DFT-r2SCAN run on BaNi₂P₂ (I4/mmm, No. 139) finished: PDOS(E_F) of barium 5d orbitals per eV per atom of Ba = 0.51, PDOS(E_F) of nickel 3d orbitals per eV per atom of Ni = 0.72, PDOS(E_F) of phosphorus 3p orbitals per eV per atom of P = 0.53
r2SCAN+rVV10 run on Ba6Te3SeI2 (C2/m) finished: PDOS(E_F) of barium 5d orbitals per eV per atom of Ba = 0.62, PDOS(E_F) of tellurium 5s orbitals per eV per atom of Te = 0.001, PDOS(E_F) of tellurium 5p orbitals per eV per atom of Te = 0.037, PDOS(E_F) of selenium 4p orbitals per eV per atom of Se = 0.038, PDOS(E_F) of iodine 5p orbitals per eV per atom of I = 0.029
DFT-r2SCAN run on RuIrGaGe (F-43m) finished: PDOS(E_F) of ruthenium 4d orbitals per eV per atom of Ru = 0.19, PDOS(E_F) of iridium 5d orbitals per eV per atom of Ir = 0.12, PDOS(E_F) of gallium 4s orbitals per eV per atom of Ga = 0.026, PDOS(E_F) of gallium 4p orbitals per eV per atom of Ga = 0.034, PDOS(E_F) of germanium 4s orbitals per eV per atom of Ge = 0.047, PDOS(E_F) of germanium 4p orbitals per eV per atom of Ge = 0.027
DFT-r2SCAN run on V₃CrGa₂C₂ (P3m1, No. 156) finished: PDOS(E_F) of vanadium 3d orbitals per eV per atom of V = 0.99, PDOS(E_F) of chromium 3d orbitals per eV per atom of Cr = 1.08, PDOS(E_F) of gallium 4s orbitals per eV per atom of Ga = 0.011, PDOS(E_F) of gallium 4p orbitals per eV per atom of Ga = 0.12, PDOS(E_F) of carbon 2p orbitals per eV per atom of C = 0.061
DFT-r2SCAN run on CePt₂GeSi (P4/nmm, No. 129) finished: PDOS(E_F) of cerium 5d orbitals per eV per atom of Ce = 0.58, PDOS(E_F) of cerium 4f orbitals per eV per atom of Ce = 0.86, PDOS(E_F) of platinum 5d orbitals per eV per atom of Pt = 0.32, PDOS(E_F) of germanium 4s orbitals per eV per atom of Ge = 0.088, PDOS(E_F) of germanium 4p orbitals per eV per atom of Ge = 0.24, PDOS(E_F) of silicon 3p orbitals per eV per atom of Si = 0.43
DFT-r2SCAN run on Ti₂VSbN (Cmcm, No. 63) finished: PDOS(E_F) of titanium 3d orbitals per eV per atom of Ti = 0.72, PDOS(E_F) of vanadium 3d orbitals per eV per atom of V = 1.00, PDOS(E_F) of antimony 5s orbitals per eV per atom of Sb = 0.014, PDOS(E_F) of antimony 5p orbitals per eV per atom of Sb = 0.12, PDOS(E_F) of nitrogen 2p orbitals per eV per atom of N = 0.039
DFT-r2SCAN run on YNiRh₄Ga₂ (P4/mmm, No. 123) finished: PDOS(E_F) of yttrium 4d orbitals per eV per atom of Y = 0.12, PDOS(E_F) of nickel 3d orbitals per eV per atom of Ni = 0.39, PDOS(E_F) of rhodium 4d orbitals per eV per atom of Rh = 0.27, PDOS(E_F) of gallium 4s orbitals per eV per atom of Ga = 0.008, PDOS(E_F) of gallium 4p orbitals per eV per atom of Ga = 0.12
DFT-r2SCAN run on Nb₁₃In₂ (P-1, No. 2) finished: PDOS(E_F) of niobium 4d orbitals per eV per atom of Nb = 0.91, PDOS(E_F) of indium 5s orbitals per eV per atom of In = 0.047, PDOS(E_F) of indium 5p orbitals per eV per atom of In = 0.30